Simulation summary

We ran BEEF-vdW on scandium on the nickel site (ScNi) in cubic Ni2SiO4 (Fd-3m) (substituted fraction x = 1/16) (remark: doubtful: it includes the strain energy of another functional's geometry) and found that its substitution energy E_sub is -5.92 eV.

We ran WC on titanium on the aluminum site (TiAl) in tetragonal RuAl2 (I4/mmm) (substituted fraction x = 1/18) (remark: doubtful: it includes the strain energy of another functional's geometry) and found that its substitution energy E_sub is 0.52 eV.

When Fe substituting for Ru (next to 2 Al, 2 Rh, 4 Ru and 6 Ti) in Ti2Ru3RhAl2 (Pmm2) (1 in 12) is calculated with r2SCAN meta-GGA, the substitution energy E_sub is 1.34 eV.

When Sn substituting for Ga in Y5Ir2Ga (Fmmm) (1 in 4) is calculated with PET-MAD-S 1.6 (machine-learned potential), the substitution energy E_sub is -0.59 eV.

When calcium on the platinum site (CaPt) in moncheite (PtTe2) (substituted fraction x = 1/18) is calculated with MACE-MPA-0 (machine-learned potential), the substitution energy E_sub is -0.67 eV.

When Na substituting for Sr in Sr2CoMoO6 (I4/m) (1 in 6) is calculated with r2SCAN meta-GGA (remark: not the ground state), the substitution energy E_sub is 3.41 eV.

We ran MS-PBEl on chromium on the aluminum site (CrAl) in β1-Cu3Al (Fm-3m) (substituted fraction x = 1/8) (remark: doubtful: it includes the strain energy of another functional's geometry) and found that its substitution energy E_sub is 1.58 eV.

We ran HSE06 hybrid DFT on As substituting for Si in Hf3Si2 (P4/mbm) (1 in 12) and found that its substitution energy E_sub is -0.48 eV.

We ran DFT (PBEsol) on titanium on the ruthenium site (TiRu) (site 1 of 3) in high-temperature Ru2Ge3 (substituted fraction x = 1/16) (remark: doubtful) and found that its substitution energy E_sub is 1.37 eV.

We ran DFT-LDA on iron on the magnesium site (FeMg) in wurtzite MgTe (P6_3mc) (substituted fraction x = 1/24) (remark: doubtful: it includes the strain energy of another functional's geometry) and found that its substitution energy E_sub is 3.18 eV.

We ran PET-OMat-S (machine-learned potential) on lead on the antimony site (PbSb) in hexagonal Zr5Sb3As (P6_3/mcm) (substituted fraction x = 1/12) and found that its substitution energy E_sub is 0.77 eV.

We ran HSE06 hybrid DFT on Au substituting for Cu in ScCuGa2 (Cmcm) (1 in 8) (remark: doubtful: it includes the strain energy of another functional's geometry) and found that its substitution energy E_sub is -0.45 eV.